First-principles data

Crystal  Space group  Functional  Bulk modulus [GPa]
orthorhombic Y3Ni2RhSb3  Imm2, orthorhombic  r²SCAN  100
hexagonal TaWGe  P-62m, hexagonal  r²SCAN  244
HfTaC2  Fd-3m  r²SCAN  294
Sc2Ni2In  Immm  r²SCAN  110
monoclinic Si9O4N6  Cm, monoclinic  r²SCAN  128
hexagonal ordered Fe3Sn0.5Ge0.5  P-6m2, hexagonal  r²SCAN  129
Zn5OS4  P1  r²SCAN  83
tetragonal Ca2Cd2ZrSi3O12  I4_1/acd, tetragonal  r²SCAN  151
Cu7Se4  P-1  r²SCAN  31
tetragonal Hf4Ta4Si9As3SeS3  P4mm, tetragonal  r²SCAN  141
monoclinic Cs2RbAl2AsSe3  P2_1/m, monoclinic  r²SCAN+rVV10  21
tetragonal DyFeSi  P4/nmm, tetragonal  r²SCAN  95
triclinic Mg7FeSi4O16  P-1, triclinic  r²SCAN+U  133
orthorhombic Bi2Mg6O9  Aem2, orthorhombic  r²SCAN+U  100
hexagonal WOs3Ir3  P6_3/m, hexagonal  r²SCAN  397
triclinic lanthanum dimolybdate  P1, triclinic  r²SCAN  85
rhombohedral ordered CaSe0.5S0.5  R-3m, rhombohedral  r²SCAN+rVV10  58
monoclinic Ti2Ir3Ga  C2/m, monoclinic  PBEsol  250
tetragonal MnNiAl2  P4/mmm, tetragonal  r²SCAN  113
cubic CuAu2Zn  Fm-3m, cubic  r²SCAN  148
hexagonal VW3C4  P6_3/mmc, hexagonal  PBEsol  385
BaRh2Sb2  C2/c  r²SCAN+rVV10  63
tetragonal Ti4ReN5  I4/m, tetragonal  r²SCAN  309
triclinic Hf5Ir2Cu3AlSn4  P1, triclinic  r²SCAN  133